Calculated properties

Compound; Space group; Functional; Result
CrIrAu; P4/nmm; DFT-r2SCAN; ΔH_f -0.08 eV atom⁻¹
hexagonal KNbO₉Si₃; P6̄c2; DFT-r2SCAN; "crystal density 3.05 g/cc; energy relative to competing phases 5 meV per atom; atomisation energy per atom 6.27 eV atom⁻¹"